Simulation summary

* cubic La3PbC in Pm-3m: DFT (r2SCAN) calculated bandgap 0.0 eV
* orthorhombic BaCdGeSe4 in Ama2: r2SCAN+rVV10 net magnetic moment μ 0.0 Bohr magnetons per atom